Simulation summary

crystal; space group; system; theory; remark; result
TaMo; -; (100)-cut slab, thickness of about 10 Å, with substitution of the outermost Ta by W; DFT-PBE; doubtful; "DOS spin polarization near EF -12.19 %; maximum spin magnetic moment on a single atom 0.473 μB"
FeCl2(100) surface; P42/mnm, tetragonal; film thickness 11.9 Å; DFT-PBE; not the ground state; "DOS spin polarization near EF -100 %; maximum spin magnetic moment on a single atom 3.404 μB"
CoAgAl2; P4/mmm; (110) surface, 4.1 Å film; DFT-PBE; doubtful; DOS spin polarization near EF -9.29 %
Fe2TiO5; Cmcm, orthorhombic; -; DFT-PBE; not the ground state; "DOS spin polarization near EF -10.44 %; maximum spin magnetic moment on a single atom 3.727 μB"
L11 NiCu; -; neutral Ni(Cu) defect, 32-atom supercell; DFT-PBEsol; doubtful: the cells may be in different spin or electronic states, so their differences needn't come from the stated change; "DOS spin polarization near EF -26.04 %; net μ_spin per cell 4.119 μB; maximum spin magnetic moment on a single atom 0.386 μB"
NiPd; P4mm, tetragonal; -; DFT (LDA); doubtful: the average over energy may be far from the value at the Fermi level itself, and can even change the other way; DOS spin polarization near EF -54.26 %
Ni3Fe; -; (111)-cut slab, thickness of about 8 Å, with substitution of the outermost Ni by Pt; AM05; doubtful; DOS spin polarization near EF -49.43 %
MnPt3; -; (111) film, about 9 Å thick, with Ta for the outermost Mn; DFT-PBEsol; -; "DOS spin polarization near EF 30.85 %; maximum spin magnetic moment on a single atom 3.771 μB"
AlCu; P63/mmc, hexagonal; Mn(Cu) defect, 1 out of 18; DFT-PBEsol; -; "DOS spin polarization near EF -13.67 %; net μ_spin per cell 1.76 μB; maximum spin magnetic moment on a single atom 2.054 μB"
L21 VCo2Sn; -; Al(Sn) defect, 1 out of 8; DFT-PBE; doubtful: the average over energy may be far from the value at the Fermi level itself, and can even change the other way; DOS spin polarization near EF 53.28 %
CoFe; P-6m2; (11-20) surface, 5.0 Å film; DFT-PBE; doubtful; DOS spin polarization near EF -81.93 %
FeNi2(110) surface; I4/mmm, tetragonal; film thickness 3.6 Å; AM05; doubtful; DOS spin polarization near EF -66.83 %
Ta3Co3Ge2Si; P-62m, hexagonal; -; DFT-PBEsol; -; "DOS spin polarization near EF -4.03 %; maximum spin magnetic moment on a single atom 0.310 μB"
Fe; -; (110) film, about 8 Å thick, with Co for the outermost Fe; DFT-PBE; -; "DOS spin polarization near EF -66.65 %; maximum spin magnetic moment on a single atom 2.525 μB"
half-Heusler NiMnSb(110) surface; -; film thickness 4.2 Å; DFT-PBE; doubtful: the average over energy may be far from the value at the Fermi level itself, and can even change the other way; DOS spin polarization near EF 66.17 %
Fe7Co; I4/mmm; neutral Fe vacancy (site 1 of 3), under -2.4% of biaxial strain in the (001) plane, 32-atom cell; DFT-PBEsol; -; "DOS spin polarization near EF 11.13 %; net μ_spin per cell 69.74 μB; maximum spin magnetic moment on a single atom 2.523 μB"
fcc Co(311) surface; -; film thickness 13.8 Å; DFT-PBE; -; "DOS spin polarization near EF -73.45 %; maximum spin magnetic moment on a single atom 1.929 μB"
NiAg; P-6m2, hexagonal; -; DFT (LDA); -; DOS spin polarization near EF -58.90 %
PdNi2(10-10) surface; P-3m1, trigonal; film thickness 4.6 Å; DFT-PBE; -; DOS spin polarization near EF -80.01 %
MnNiAs; F-43m; (110) surface, 10.0 Å film; DFT-PBEsol; doubtful: the average over energy may be far from the value at the Fermi level itself, and can even change the other way; DOS spin polarization near EF 68.66 %
RuCo(001) surface; P2/m, monoclinic; film thickness 6.4 Å; DFT-PBE; -; "DOS spin polarization near EF -17.74 %; maximum spin magnetic moment on a single atom 1.306 μB"